Calculated properties

compound, case, functional, remark, result
Si vacancy near the interface in a HfO2/SiO2/Si(110) stack, "0.6 Å into the Si from interface 4, the lower (110) face of Si against SiO2, at a site bonded to 1 O + 3 Si, Fermi level at the VBM of Si, against Si", r2SCAN, one site in one model; the defect moves or rebonds away from this site; includes a wider rearrangement of the stack; not checked against measurements, formation energy (charge 0) 2.68 eV
CH3O adsorbed on a (211) iridium surface already carrying 1.6 ethylcyclopentadienyl ligands per square nanometer, simulation cell of 1.82 nm² in the surface plane, RPBE//rev-vdW-DF2, the same calculation in rev-vdW-DF2 missed its lab check on clean surfaces, "formation energy (against CH4(g), H2O(g) and H2(g)) 1.13 eV"
"SiH3SiHSiH3 on Si-precovered (13.7 nm⁻²), Si-terminated NbSi2(10-12)", simulation cell of 1.53 nm² in the surface plane, r²SCAN+rVV10//rev-vdW-DF2, the same calculation in rev-vdW-DF2 missed its lab check on clean surfaces; the layer has a lower arrangement that the search missed, formation energy (against SiH4(g) and H2(g)) -0.99 eV
CHOH adsorbed on (0001)-oriented ruthenium after prior adsorption of 1.3 C₅H₅ groups per nm², simulation cell of 1.59 nm² in the surface plane, optB88-vdW//rev-vdW-DF2, the same calculation in rev-vdW-DF2 missed its lab check on clean surfaces; an adsorbed state may be short-lived, "formation energy (against CH4(g), H2O(g) and H2(g)) 1.17 eV"
H adsorbed at the Si termination of MnP-type RhSi(011) (b < a < c axis convention) in the presence of 6.3 pre-adsorbed Cl per nm², simulation cell of 1.58 nm² in the surface plane, optB88-vdW//rev-vdW-DF2, the same calculation in rev-vdW-DF2 missed its lab check on clean surfaces, formation energy (against H2(g)) -0.31 eV; change in adsorption energy from the clean surface (positive if weaker) 0.00 eV
a-Ga-Zn-O (Ga:Zn = 1:2) containing an Cl_i defect, "at a site where it rests at charge -1 as a chloride ion, with Cl bonded to Zn at 2.29 Å, Zn at 2.59 Å, Zn at 2.78 Å, Zn at 2.79 Å, Fermi level at the conduction band minimum, against ½Cl2", DD-PBE0, a learned potential made the glass; not checked against measurements; one site in one model; includes a lasting rearrangement of the glass, formation energy (charge -1) -1.88 eV
CH3CH2O adsorbed on Rh(111) precovered with 1.9 (MeCp) per nm², 1.57 nm² cell, rev-vdW-DF2, this method missed its lab check on clean surfaces, "formation energy (against CH4(g), H2O(g) and H2(g)) 1.37 eV"
AlH(CH3) adsorbed on the Al-terminated RuAl(100) surface pre-covered by 5.6 Cl nm⁻², simulation cell of 1.07 nm² in the surface plane, r²SCAN+rVV10//rev-vdW-DF2, the same calculation in rev-vdW-DF2 missed its lab check on clean surfaces; the search may have missed a lower arrangement of the layer, formation energy (against Al(s) and CH4(g)) -0.97 eV; change in adsorption energy from the clean surface (positive if weaker) -1.19 eV
interstitial O near the interface of SiO2 on Si0.75Ge0.25(110) strained to Si, "9.2 Å into the Si0.75Ge0.25 from interface 2, bonded to 2 Si at charge 0, Fermi level at the VBM of Si0.75Ge0.25, against O2 molecules", HSE06, one site in one model; not checked against measurements, formation energy (charge 0) -2.67 eV
Cu(CH3N(CH3)CH2C(CH3)O)(dmap) adsorbed on Al/Cu-terminated θ-CuAl2(101), dmap: 1-dimethylamino-2-propoxide, rev-vdW-DF2, this method missed its lab check; a bond is so stretched that an adsorbate may be little more than its pieces, "formation energy (against Cu(s), CH4(g), H2O(g), NH3(g) and H2(g)) 7.32 eV"
SiHCl2 adsorbed on Ru/Si-terminated CsCl-type RuSi(110) precovered with 7.2 Cl per nm², simulation cell of 0.97 nm² in the surface plane, optB88-vdW//rev-vdW-DF2, "the same calculation in rev-vdW-DF2 missed its lab check on clean surfaces; the layer rearranges into a higher form than its reference, and a lower one may exist; an adsorbed state may be short-lived", "formation energy (against HCl(g), SiH4(g) and H2(g)) -2.12 eV; change in adsorption energy from the clean surface (positive if weaker) 0.94 eV"
CH3N adsorbed on the (100) facet of NiAl with Al as the terminating layer, -, rev-vdW-DF2, this method missed its lab check, "formation energy (against CH4(g), NH3(g) and H2(g)) -0.01 eV"
CH2CHO/Pt(111) adsorption system, -, rev-vdW-DF2, this method missed its lab check, "formation energy (against CH4(g), H2O(g) and H2(g)) 2.21 eV"
interstitial H near the interface of Al2O3 on Al0.25Ga0.75N(0001), "5.0 Å into the Al0.25Ga0.75N from interface 2, the N face, (000-1), of Al0.25Ga0.75N against Al2O3, bonded to 1 N at charge +1, bonded to 2 Al + 1 Ga at charge -1, Fermi level at the VBM of Al0.25Ga0.75N, against H2 molecules", HISS, one site in one model; not checked against measurements, formation energy (charge +1) -2.07 eV; formation energy (charge 0) 3.06 eV; formation energy (charge -1) 5.34 eV
interstitial H near the interface of SiO2 on relaxed Si0.25Ge0.75(001), "2.8 Å into the amorphous SiO2 from interface 2, bonded to 1 Ge at charge +1, bonded to 1 H at charge -1, Fermi level at the VBM of Si0.25Ge0.75, against H2 molecules", HSE06, one site in one model; the defect moves or rebonds away from this site; not checked against measurements, formation energy (charge 0) 0.92 eV; formation energy (charge -1) 1.18 eV
SiH3SiH2SiH2 adsorbed on Co/Si-terminated CoSi(100) precovered with 3.4 CO per nm², 1.17 nm² cell, rev-vdW-DF2, this method missed its lab check on clean surfaces; an adsorbate has partly split, formation energy (against SiH4(g) and H2(g)) -2.76 eV
NiCl adsorbed on Ni/Si-terminated NiSi(111) precovered with 2.6 Si per nm², 1.16 nm² cell, r²SCAN+rVV10//rev-vdW-DF2, the same calculation in rev-vdW-DF2 missed its lab check on clean surfaces, "formation energy (against Ni(s), HCl(g) and H2(g)) -1.64 eV; change in adsorption energy from the clean surface (positive if weaker) 0.41 eV"
interstitial H in amorphous In-Sn-Zn-O with an In:Sn:Zn atomic ratio of 4:1:1, "average over sites, Fermi energy at the conduction band bottom, with respect to ½H2", r2SCAN, a learned potential made the glass; not checked against measurements, "formation energy (charge +1) -1.28 eV; formation energy (charge -1, counting only the hydride at -1) 1.69 eV"
oxygen interstitial close to the SiO2/Si3N4 interface, "3.0 Å into the amorphous SiO2 from interface 1, bonded to 2 Si at charge 0, bonded to 2 Si at charge -2, Fermi level at the VBM of amorphous Si3N4, against O2 molecules", r2SCAN, one site in one model; the defect moves or rebonds away from this site; not checked against measurements, formation energy (charge 0) 1.05 eV
Ga_Al defect near the Al2O3-on-GaN(0001) interface, "1.7 Å into the amorphous Al2O3 from interface 1, the Ga face, (0001), of GaN against Al2O3, at a site bonded to 5 O, Fermi level at the VBM of GaN, against α-Ga and fcc Al", HSE06, one site in one model; includes a wider rearrangement of the stack; a hybrid's energy for a metal is a doubtful reference; not checked against measurements, formation energy (charge 0) 2.45 eV
Al(N(CH3)2)2Cp adsorbed on Al/Cu-terminated η2-CuAl(001) (axes b < c < a), -, optB88-vdW//rev-vdW-DF2, "the same calculation in rev-vdW-DF2 missed its lab check; an adsorbate's ring lies on the surface, and has nearly left its metal", "formation energy (against Al(N(CH3)2)2Cp(g)) -3.39 eV; formation energy (against Al(s), CH4(g), NH3(g) and H2(g)) 5.52 eV"
interstitial H near the interface of orthorhombic Hf0.5Zr0.5O2(100) on amorphous Al2O3, "3.5 Å into the amorphous Al2O3 from interface 1, bonded to 1 O at charge +1, bonded to 2 Al at charge -1, Fermi level at the VBM of orthorhombic Hf0.5Zr0.5O2, against H2 molecules", r2SCAN, one site in one model; not checked against measurements, formation energy (charge 0) 2.40 eV; formation energy (charge -1) 4.23 eV
an O vacancy near the interface of amorphous SiO2 on β-Ga2O3(010), "1.5 Å into the amorphous SiO2 from interface 1, at a site bonded to 2 Si, Fermi level at the VBM of β-Ga2O3, against O2 molecules", r2SCAN, one site in one model; not checked against measurements, formation energy (charge 0) 5.50 eV
O vacancy close to the Si(111)/SiO2 interface, "4.5 Å inside amorphous SiO2 from interface 1, site with 2 bonds to Si, EF set at EV of Si, exchange with O2 molecules", HSE06, one site in one model; not checked against measurements, formation energy (charge +2) 7.80 eV; formation energy (charge +1) 7.20 eV; formation energy (charge 0) 5.34 eV